Within PBEsol+SOC, C4H12Br4FeP in F-43m is found to have a net magnetic moment μ of 0.23 μ_B/atom. Within PBEsol, Mo2CoPtAl8 in R3 is found to have a density of states N(E) averaged over approximately E_F ± 0.4 eV of 0.400 states/eV per atom. Within r2SCAN, Ag2MnSiSe4 in I-4 is found to have a conduction-band effective mass of 0.20 m₀. SrB2MnO6 in R-3 (magnetic configuration: parallel) was studied in vdW-DF2, where its maximum local spin moment equals 2.720 μB. SbAl2B2As5 in R3m was studied in PET-OMat-S (machine-learned potential), where its volume equals 21.0 Å³ per atom. Within r2SCAN+SOC, Au2PSe in R-3m (remark: doubtful: it includes the strain energy of another functional's geometry) is found to have a ΔE_f of 0.12 eV per atom. In2B2NAs3 in Amm2 (at p = 6 GPa) was studied in r2SCAN (remark: doubtful), where its density of states N(E) averaged over approximately E_F ± 0.2 eV equals 0.403 states/eV per atom. Within HSE06+D3, HfPtSSe3 in Cm is found to have a calculated band gap of 1.22 eV. Within PBEsol, Ti4CN3 in Cmmm (+1.6% uniaxial strain along [010]) is found to have a density of states N(E) averaged over approximately E_F ± 0.2 eV of 0.365 states/eV per atom, an energy relative to the unstrained structure of 3.829 meV atom⁻¹ and a σ_uniaxial (tensile > 0) of 8.303 GPa. TaW7 in I4/mmm was studied in PET-MAD-S 1.6 (machine-learned potential), where its minimum optical phonon frequency ω_min at the Γ point (imaginary modes negative) equals 119.1 cm-1. Within PBEsol, Hf2ZrTaO8 in Pmm2 is found to have a ΔE_f of -3.15 eV per atom. Within r2SCAN+D3(BJ), WRe2S2Se4 in Cm is found to have a theoretical density of 8.765 g cm⁻³, an average distance from each atom to its closest neighbor of 2.439 Å, a length of lattice vector a of 16.04 Å, a unit-cell edge length b of 3.156 Å, a c-axis length of 7.504 Å and a lattice parameter β (conventional cell) of 110.9 degrees. Within rev-vdW-DF2, TiSn2PtSe8 in P2/m (remark: doubtful: it relaxed to a cell whose proportions differ from the given one's by over 8%) is found to have a ΔE_f of -0.50 eV per atom. Within LDA, TiPt3S3Te4Se in Cm (+0.8% biaxial strain in the (100) plane) is found to have a calculated band gap of 0.00 eV. Within SevenNet-0 (machine-learned potential), AuInTeSe in P4mm is found to have a volume of 26.1 Å³ per atom. Within PBEsol, EuMgBi2 in I4/mmm is found to have a minimum optical phonon frequency ω_min at the Γ point (imaginary modes negative) of 43.13 cm-1. Within MEAM (force field), Mn5Ni in Amm2 (remark: without LO-TO splitting) is found to have an ω_max(Γ) of 239 cm-1. Within SevenNet-l3i5 (machine-learned potential), CaPbSn2O6 in Pmm2 is found to have a ΔE_f of -1.73 eV per atom. Within SevenNet-0 (machine-learned potential), InPbTe2 in P4/mmm is found to have a bulk modulus B_0 of 38 GPa. alpha-stannous sulfide in Pnma (+1.6% biaxial strain in (001), no Poisson relaxation) was studied in PBEsol (remark: doubtful: it relaxed to a cell whose proportions differ from the given one's by over 8%), where its hole effective mass m_h* harmonically averaged over directions equals 0.252 m₀, its energy relative to the unstrained structure equals 3.206 meV atom⁻¹ and its ⟨σ_∥⟩ (tension positive) equals 1.363 GPa. In the lab, unstrained SnS (orthorhombic, Pnma) shows a hole mass of 0.95 m_e (density-of-states). pyrochlore bismuth iridate was studied in r2SCAN-L, where its volume equals 12.8 Å³ per atom. Within HSEsol, WRu6Ti5 in Cmmm is found to have a density of states N(E) averaged over approximately E_F ± 0.4 eV of 0.348 states/eV per atom. Within r2SCAN, Au4Ga3P3 in P3m1 is found to have a ΔE_f of 0.11 eV per atom. Al6Se5S in P3m1 (ε_biax = -3% in the (0001) plane) was studied in PBEsol+D3, where its conduction-band effective mass equals 0.55 m₀. In2Rh in I4/mcm was studied in r2SCAN, where its density of states N(E) averaged over approximately E_F ± 0.4 eV equals 0.474 states/eV per atom. BeK2F4 in I-42m was studied in HSE06, where its calculated band gap equals 8.66 eV. Within r2SCAN, FrLi3S2 in P-3m1 is found to have a volume of 33.5 Å³ per atom. Au2SnSb in P4/mmm was studied in rSCAN, where its volume equals 23.2 Å³ per atom. Within optB88-vdW, Fe5CoNi in Cm (ε_biax = -4.5% in the (100) plane) is found to have a net magnetic moment μ of 2.19 μ_B/atom. Within PBEsol, Mn3GeTe4 in I-42m (remark: not the ground state) is found to have a density of states N(E) averaged over approximately E_F ± 0.2 eV of 0.850 states/eV per atom, a near-E_F spin polarization of -52.51 % and a maximum local spin moment of 4.184 μB. AuAl2S3I in Cm was studied in HSE06, where its conduction-band effective mass equals 0.23 m₀. Within HSE06, La3Al15Hf5O37 in Cc is found to have a volume of 11.0 Å³ per atom.